Relaxed structures from a DFT study of a free-standing (011) film of 8 cation layers cut from polar orthorhombic (Pca21) Hf0.5Zr0.5O2; polar axis c, Hf and Zr in alternate planes, with 2 × (OH⁻ added on the positive face and H⁺ added on the negative face) per 37 Å² cell

They can include metastable forms, forms that only their symmetry keeps from distorting, and reference structures, such as a clean host or a free molecule. Many lattices were held, and may come from another functional. Learned potentials proposed many of the starting structures, and made any amorphous part.

A film (4 H, 8 Hf, 34 O and 8 Zr atoms), relaxed in r2SCAN+rVV10:
54
Lattice="5.2481 0 0 0.0182 7.1418 0 0 0 31.4" pbc="T T F"
H 4.772 3.501 6.987
H 5.071 5.966 7.545
O 5.018 4.074 7.716
O 5.007 6.848 7.94
O 1.387 2.045 9.46
O 4.125 1.876 9.638
Zr 0.077 3.644 9.602
Hf 0.202 0.343 9.697
O 1.026 5.484 10.013
O 3.587 4.101 10.641
Hf 2.751 2.068 11.078
O 4.018 6.956 11.238
O 1.436 0.435 11.513
Zr 2.405 5.519 11.536
O 1.315 3.485 11.793
O 4.122 2.134 12.597
Zr 5.03 0.137 13.055
O 3.871 5.094 13.238
O 1.207 5.636 13.301
Hf 0.096 3.568 13.473
O 0.95 1.617 13.964
O 3.552 0.213 14.449
Hf 2.737 5.38 14.963
O 3.879 3.233 15.148
O 1.298 3.823 15.209
Zr 2.398 1.68 15.386
O 1.536 6.814 15.865
O 4.184 5.493 16.366
Zr 5.021 3.488 16.898
O 3.896 1.325 17.091
O 1.232 1.922 17.134
Hf 0.123 6.912 17.296
O 0.93 4.942 17.835
O 3.519 3.588 18.274
Hf 2.709 1.632 18.816
O 1.288 0.033 19.016
O 3.877 6.556 18.97
Zr 2.385 5 19.266
O 1.484 3.06 19.719
O 4.135 1.743 20.248
Zr 5.025 6.853 20.65
O 3.852 4.6 21
O 1.186 5.308 21.035
Hf 0.142 3.14 21.257
O 1.04 1.133 21.457
O 3.58 6.954 22.042
Hf 2.605 5.182 22.705
O 1.621 3.33 22.784
Zr 2.375 1.247 22.879
O 4.255 2.307 22.987
H 4.298 3.067 23.617
O 1.749 6.711 23.738
O 4.055 4.701 24.003
H 4.711 5.27 24.413
